Computed values

Crystal  Symmetry  Method  Result
ScPt5As  P4/mmm  PBEsol  elastic constant C33 298.7 GPa; elastic constant C44 83.71 GPa; Poisson's ratio (Hill average) 0.331; longitudinal speed of sound in a polycrystal 4.462 km/s; transverse speed of sound in a polycrystal 2.242 km/s; elastic Debye temperature 297.5 K
MgRuNi2C  P4/mmm, No. 123  PBEsol  elastic constant C33 515.3 GPa; elastic constant C44 95.45 GPa; Poisson's ratio (Hill average) 0.283; longitudinal speed of sound in a polycrystal 6.911 km/s; transverse speed of sound in a polycrystal 3.804 km/s; elastic Debye temperature 560.7 K
Ca3Hf2S7  I4/mmm  HSE06  theoretical band gap 1.03 eV
SrLaRu2Si2  P4mm, No. 99  PET-OMAD-S (machine-learned potential)  volume 21.2 Å³/atom